DFT results

Formula & Space group & System & Method & Remark & Result \\
\hline
SrSiO3 & P-1 & H substituting for O (site 7 of 9), 1 in 18 & GGA-PBEsol & - & energy of substitution 6.7 eV \\
Ca2IrPt3Al4 & P-4m2 & - & rev-vdW-DF2 & - & N(E) within ~0.4 eV of E$_F$ 0.419 states/eV per atom \\
Sc$_5$Cu$_2$ & C2/c & neutral Sc vacancy (V$_\text{Sc}$) (next to 4 Cu and 8 Sc), Sc-rich case, periodic cell with 28 atoms & r²SCAN & - & formation energy 1.7 eV \\
Mg$_6$ZnGa & C2/m & neutral Ga-on-Zn antisite defect (Ga$_\text{Zn}$), supercell size: 32 atoms, reference: pure elements & GGA-PBEsol & - & formation energy -0.1 eV \\
Mg$_2$BrI$_3$ & Pm & free-standing 2D crystal, 2L & HSEsol & - & E$_{vac}$ − E$_{VBM}$ 7.0 eV \\
YBr3 & R-3 & sheet, 2 layers & r2SCAN+D3(BJ) & - & cleaving energy 0.2 J m-2 \\
NiAg$_2$CuO$_4$ & P2/m & - & r²SCAN & doubtful: the cell isn't fully relaxed & N(E) within ~0.4 eV of E$_F$ 0.331 states/eV per atom; spin polarisation of the electronic states near the Fermi level 19.13 %; largest on-site spin moment 0.928 μ_B \\
Sr$_2$Rh$_4$CuSb$_3$ & P$\bar{4}$m2 & neutral Sr vacancy (V$_\text{Sr}$), 30 atoms/cell & HISS & - & N(E) within ~0.4 eV of E$_F$ 0.454 states/eV per atom \\
Ni$_4$Cu$_2$Ag$_2$InSn$_3$ & Imm2 & - & GGA-PBEsol & - & formation energy 0.0 eV/atom \\
CsCaCO$_3$F & P$\bar{6}$2m & substitutional B impurity at the C site (B$_\text{C}$) (site 2 of 2), substitution level 1/6 & r²SCAN & - & cell parameter a 9.317 Å; c 4.562 Å; average nearest-neighbor distance at the 3-coordinate dopant site 1.365 Å; volumetric strain based on volume per atom 0.456 % \\
MgCrGaS$_4$ & Imma & substitutional Br impurity at the S site (Br$_\text{S}$) (next to 1 Cr, 2 Ga and 1 Mg), substitution level 1/16 & GGA-PBEsol & - & energy of substitution 0.2 eV \\
BeZn$_3$Te$_4$ & I$\bar{4}$2m & substitutional P impurity at the Te site (P$_\text{Te}$), substitution level 1/16 & HSE & - & calculated largest energy gap near the Fermi level 2.650 eV; calculated energy of the lowest unoccupied state relative to the highest occupied state 0.000 eV \\